DFT results

Task: estimate the DFT-HSE06 result for BaNiGe<sub>2</sub> [P2<sub>1</sub>/m, No. 11].
Answer: theoretical bandgap 0.00 eV

Task: estimate the DFT-HSE06 result for the (001) surface of CoSn4 [I41/acd] (11.5 Å film).
Answer: theoretical bandgap 0.00 eV

Q: What does DFT-HSE06 give for Pt<sub>2</sub>Ni<sub>5</sub>Al<sub>7</sub> [P2/m, No. 10]?
A: The theoretical bandgap is 0.00 eV.

Task: estimate the DFT-HSE06 result for Ti<sub>3</sub>Ru<sub>2</sub> [P4/mmm, No. 123].
Answer: theoretical bandgap 0.00 eV

Task: estimate the DFT (LDA) result for InNbO<sub>4</sub> [C2, No. 5].
Answer: theoretical bandgap 2.93 eV

Task: estimate the optB86b-vdW result for GeAsSe [C2/m, No. 12].
Answer: theoretical bandgap 0.35 eV

Task: estimate the HISS result for a (100) surface slab of ZrAgAl (roughly 11 angstroms thick).
Answer: theoretical bandgap 0.00 eV

Q: What does optB88-vdW give for a CaIrInGa<sub>2</sub>Al(0 0 1) slab [Pmma, No. 51] (7.1 Å thick)?
A: The theoretical bandgap is 0.00 eV.

Task: estimate the DFT (LDA) result for the (11-20) surface of BaPdAg2 [R-3m] (6.9 Å film).
Answer: theoretical bandgap 0.00 eV

Q: What does DFT-r2SCAN give for a brannerite UTi<sub>2</sub>O<sub>6</sub>(1 1 0) slab (6.8 Å thick)?
A: The theoretical bandgap is 0.92 eV.

In experiments on bulk GaP (zincblende, F-43m), the band gap is 2.25 eV (indirect).
Q: What does HSE12s give for a GaP(1 0 0) slab [P4<sub>2</sub>/mnm, No. 136] (13.3 Å thick)?
A: The theoretical bandgap is 2.15 eV.

Q: What does DFT-HSE06 give for a TiVO<sub>4</sub>(1 1 0) slab [C222<sub>1</sub>, No. 20] (4.6 Å thick)?
A: The theoretical bandgap is 2.38 eV.

Task: estimate the optB88-vdW result for AgCuAlGaSe<sub>4</sub> [Pm, No. 6] (remark: doubtful: the gap is so narrow that the bands may be crossed or inverted).
Answer: theoretical bandgap 0.04 eV

Task: estimate the WC result for LuAgTe2 [P-421m].
Answer: theoretical bandgap 0.75 eV

Task: estimate the r²SCAN+rVV10 result for a CaZn<sub>3</sub>Ga(1 0 0) slab [I4mm, No. 107] (6.3 Å thick).
Answer: theoretical bandgap 0.00 eV

Task: estimate the DFT-PBEsol result for CdSnZn<sub>2</sub>Te<sub>4</sub> [C2/m, No. 12].
Answer: theoretical bandgap 0.00 eV